crystal, space group, measured, theory, crystal density [g/cm^3], energy relative to competing phases [meV atom⁻¹]
HgCuSeCl, Pmc21, "HgCuSeCl (orthorhombic): density 6.67 g/cm³ (X-ray density from lattice parameters, X-ray diffraction)", r2SCAN+D4, 6.52, 22